Simulation summary

rhombohedral ordered Ga1.25Al1.75O4(01-12) (R3m) by r²SCAN (remark: may be polar) → specific surface energy 1.40 J/m²
monoclinic Tb4Ga2O9(10-1) (P21/c) by r²SCAN → specific surface energy 1.09 J/m²
orthorhombic SmHfZr4GeNbO16(110) (P2221) by r²SCAN → specific surface energy 1.50 J/m²
tetragonal AgIn2AsTe2(001) (I-4m2) by r2SCAN+rVV10 (remark: may be polar) → specific surface energy 0.90 J/m²